Calculated properties

r2SCAN meta-GGA predicts that orthorhombic Ag2Nb2Se5S (Amm2, No. 38) (remark: doubtful: the result may have an error that comes from the set-up or the analysis) has an average bond length from Se to its 3 closest atoms of 2.691 Å and an average bond length from S to its 3 closest atoms of 2.489 Å.
r2SCAN+D3(BJ) gives monoclinic PtPdSe4 (C2/m, No. 12) an average bond length from Se to its 3 closest atoms of 2.507 Å.